InHf4N3 [P63/mmc], (10-11) surface by r²SCAN → surface energy γ 1.98 J/m²
palladium monoselenide (PdSe) [No. 160] by r²SCAN → ρ 7.96 g/cm3, formation energy ΔE_cp relative to the most competing phases 57 meV atom⁻¹, electronic DOS g(E_F) 0.44 per eV per atom; vs measured: PdSe (P42/m): density 7.8 g/cm³
Zn5In2Sn5N12 [No. 8] by HSE06 → calculated smallest direct gap 0.60 eV, calculated E_g (with SOC) 0.61 eV
cubic boron antimonide(311) surface by r²SCAN (remark: may be polar) → surface energy γ 1.27 J/m²
Sr2PdO3 [Immm] by r2SCAN+rVV10 → calculated energy band gap 0.58 eV
Sr2Sc7Hf2In3C3O2 [No. 99] by r²SCAN → maximum local moment m_max 0.06 μB, μ_0M_s 0.00 T, spin polarization ratio at the Fermi energy (absolute value) 12 %, energy of the lowest non-ferromagnetic order relative to the ferromagnetic state 8 meV per magnetic atom
Hf6N2Po [C2221] by r²SCAN → ΔE_f -0.94 eV per atom
Zr17MoO18 [P-62m] by r²SCAN → atomic volume 12.8 Å^3/atom
LiBaSr2Mg2CuP4 [No. 143] by HSE06 → ΔE_f -1.02 eV per atom
monoclinic aluminum orthoniobate(010) surface [No. 12] by r²SCAN → surface energy γ 1.05 J/m²
HfZr2WC4 [No. 166] by r²SCAN → G 197 GPa, Young's modulus E 476 GPa
Sc6Ge5Se18 [No. 164] by r2SCAN+rVV10 (remark: the magnetic order is undecided) → magnetization M 0.04 μ_B/atom
Zr3O3N2 [Cc] by r²SCAN → magnetization M 0.00 μ_B/atom
bismuth vanadium tetraoxide (BiVO4) [No. 14] by r²SCAN → magnetization M 0.00 μ_B/atom
DyNi2P2 [No. 139] by r²SCAN → ΔE_f -1.11 eV per atom
CsLiO [Cmce] by G0W0 with spin-orbit coupling → calculated energy band gap 4.36 eV
BeGaAsTe [No. 160], interstitial H (H_i) by r2SCAN, against HSE06's band edges → depth of the donor charge transition level from the CBM 0.68 eV, acceptor ionisation energy (E_A − E_V) 0.99 eV, depth of the deepest CTL from the closest band edge 0.68 eV, H⁺ interstitial formation energy at the top of the valence band (chemical potential from H2 gas) 1.17 eV
TiFe3Co8Ge4 [Pm-3m], (110) surface by r²SCAN (remark: on the TiFeCo4Ge2 side of (110), next to Co and Ti) → dissociative chemisorption energy of NH3 with fragments on neighbouring sites at the r²SCAN level -1.86 eV
KCa14B5N15 [No. 83] by r²SCAN → G 24 GPa, Young's modulus E 67 GPa
Na16Hg3Te8 [No. 166] by r2SCAN+rVV10 → G 9 GPa, Young's modulus E 23 GPa
Ti2MnFe2Si [No. 63] by r²SCAN → maximum local moment m_max 2.30 μB, μ_0M_s 0.57 T, spin polarization ratio at the Fermi energy (absolute value) 7 %
BiAlSiO5 [No. 14], Be replacing Al (BeAl) by the study of a defect (r2SCAN, against HSE06's band edges, with one trapped carrier's self-interaction removed) → ΔH_f of the defect at E_F = E_VBM + E_g/2 in its most favorable growth limit 1.11 eV
YCu4Au [F-43m] by r²SCAN → ρ 10.16 g/cm3, formation energy ΔE_cp relative to the most competing phases -11 meV atom⁻¹, E_coh per atom 4.19 eV per atom, electronic DOS g(E_F) 0.56 per eV per atom
K2Ag(10-13) surface [No. 194] by r2SCAN+rVV10 → surface energy γ 0.00 J/m²